Formula  Symmetry  Functional  Formation energy per atom [eV per atom]
LiRh3Ga2  P-6m2  DFT (r2SCAN)  -0.42
monoclinic Sr2ScSbO6  -  DFT (r2SCAN)  -2.96
Cd2SnGeN4  Pc  r2SCAN+rVV10  -0.05
Pd5Bi  C2/m  DFT (r2SCAN)  -0.20
CaPbMgWO6  P21  r2SCAN+rVV10  -2.60
Ca2PdC6  P-3m1  DFT (r2SCAN)  -0.20
NaSc5N5  P4/mmm  DFT (r2SCAN)  -1.85
CaUZr22O24N16  P1  r2SCANh  -2.90
MgAl2SnN4  Pc  r2SCAN+rVV10  -1.11
aluminum antimonate  P2/c  DFT (r2SCAN)  -2.30
MgNbRhZn  F-43m  DFT (r2SCAN)  -0.28
Ba3GeI2  C2/m  r2SCAN+rVV10  -1.44